{"compound": "Mn4 Ti1 W1", "space_group": "P-3m1", "method": "AM05", "electronic density of states near the Fermi level (within about 0.4 eV) [states/eV per atom]": 1.343}
{"compound": "Cr2 Mo1 N4 V1", "space_group": "P3m1", "system": "P3m1 ordering, 4% unlike pairs", "method": "WC", "electronic density of states near the Fermi level (within about 0.4 eV) [states/eV per atom]": 0.565}
{"compound": "Sb1 Sc4 Te3", "space_group": "P2/c", "method": "DFT-r2SCAN", "electronic density of states near the Fermi level (within about 0.4 eV) [states/eV per atom]": 0.633}
{"compound": "TaV2Rh3Ni6", "space_group": "C2/m", "system": "+4.5% biaxial strain in the (100) plane, other dimensions held", "method": "DFT-HSE06", "electronic density of states near the Fermi level (within about 0.4 eV) [states/eV per atom]": 0.513, "energy difference ΔE with respect to the unstrained lattice [meV per atom]": 80.36, "half-trace of the in-plane stress tensor (compression negative) [GPa]": 21.07}
{"compound": "Mg2 Mo4 Ni1 Rh5", "space_group": "I4/mmm", "method": "DFT-r2SCAN", "electronic density of states near the Fermi level (within about 0.4 eV) [states/eV per atom]": 0.636}
{"compound": "Pt2 Se5 Te3 Zr2", "space_group": "P3m1", "method": "DFT (LDA)", "electronic density of states near the Fermi level (within about 0.4 eV) [states/eV per atom]": 0.331}
{"compound": "Re3Pt5", "space_group": "Cmmm", "method": "DFT-HSE06", "electronic density of states near the Fermi level (within about 0.4 eV) [states/eV per atom]": 0.885}
{"compound": "Ca2GaTe4", "space_group": "P21/m", "system": "on the lattice of Ba2GaTe4", "method": "optB88-vdW", "electronic density of states near the Fermi level (within about 0.4 eV) [states/eV per atom]": 0.122}